First-principles data

compound, space group, functional, D_calc [g cm⁻³], decomposition energy ΔE_d (compound minus competing phases) [meV atom⁻¹], cohesive energy (E_coh) [eV/atom], D(E_F) [per eV per atom]
Nb3TcSi8, "P4/mmm, No. 123", r2SCAN, 5.89, 87, 5.68, 0.19